First-principles data

crystal; symmetry; theory; result
Rb3KTl2H6; P-3m1; r2SCAN shifted to the HSE06 gap; "refractive index at long wavelengths 2.03; electronic permittivity 4.14; refractive index at 589 nm 2.22; birefringence at long wavelengths 0.035; birefringence at 589 nm 0.010; onset of direct absorption at 1 per μm 2.85 eV"
Fe3NiAl4; P4/mmm; r2SCAN meta-GGA; "shear modulus 81.3 GPa; Young's modulus 205 GPa; Poisson ratio 0.26; density 5.52 g/cm³; hydrostatic bulk modulus 143 GPa; universal anisotropy index 1.3"
K2AgCu2Cl6; C2/m; r2SCAN+U+rVV10; "absorption of a small sphere in water (400 to 700 nm) 4.9 μm²/μm³; absorption of a small sphere in water (700 to 1350 nm) 7.9 μm²/μm³"
La2ZnSi; Fm-3m; r2SCAN meta-GGA; "colour CIELAB (L*) 79; colour CIELAB (a*) -2; colour CIELAB (b*) -6; colour CIELAB (C*) 6"
Ag3AuZn; C2/m; r2SCAN meta-GGA; elastic constant (C46) -4.2 GPa
CaPd3B; Cmcm; r2SCAN meta-GGA; "colour CIELAB (L*) 80; colour CIELAB (a*) -4; colour CIELAB (b*) 5; colour CIELAB (C*) 7"
C6H5N5; P-1; r2SCAN+rVV10; "electron mass (at 8° from [01−1]) 2.2 m_e; electron mass (at 11° from the normal to the bc plane) 6.4 m_e; electron mass (at 11° from [111]) 7.8 m_e"
Li2PbBeO4; I-4; r2SCAN meta-GGA; "mean Bader charge (Li) 0.89 e; mean Bader charge (Pb) 1.91 e; mean Bader charge (Be) 1.76 e; mean Bader charge (O) -1.36 e"
Ca3Au4Ge2; C2/m; r2SCAN meta-GGA; "width of hyperbolic range 0.00 eV; mean interband ε2 from 800 to 2500 nm 30"
Y3Co2In3; C2/m; r2SCAN meta-GGA; "field gradient Vzz (Co) 2.92 ×10²¹ V/m²; field gradient's asymmetry (Co) 0.44; quadrupole coupling size (Co) 29.6 MHz; highest NQR line (Co) 6.22 MHz"
Rb4Bi2O5; Cm; r2SCAN meta-GGA; "electrons per atom (filled shells, O 2p) 5.1; band centre from the valence band top (filled shells, O 2p) -1.22 eV"
YMg2Pt; Cmcm; r2SCAN meta-GGA; "elastic constant (C44) 34.2 GPa; elastic constant (C55) 55.2 GPa; elastic constant (C66) 27.9 GPa"
Ca2Ni3ZnAs4; P-4m2; r2SCAN meta-GGA; "nearest neighbours (Ni–As) 2.35 Å; nearest neighbours (Zn–As) 2.51 Å; nearest neighbours (Ca–As) 3.14 Å"
Y3Mg3Rh2Pt; P-62m; r2SCAN meta-GGA; "field gradient Vzz (Rh) 6.52 ×10²¹ V/m²; field gradient's asymmetry (Rh) 0.00"
C10H8N2O8Se2V2; P-1; r2SCAN+rVV10; computed band gap 1.4 eV
InAlP2; I-42d; r2SCAN meta-GGA; bulk modulus 79 GPa